Sr₄GeI₄ (No. 12) by r2SCAN+rVV10 -> me*[010] 0.30 m_e, electron effective mass at 4° from [10−1] 0.41 m_e, electron effective mass along a direction 21° from the reciprocal axis c* 0.99 m_e
KScIn₂Br₆ (No. 148) by r2SCAN+rVV10 -> me* (∥ ab) 4.3 m_e, me*[001] 2.6 m_e
K₃Ac₂BiO₆ (No. 12) by r²SCAN -> electron effective mass at 15° from [101] 3.6 m_e, me*[010] 7.2 m_e, electron effective mass at 16° from [10−1] 10 m_e
Ca₇H₁₂Br₂ (No. 174) by r²SCAN -> me* (∥ ab) 4.0 m_e, me*[001] 2.6 m_e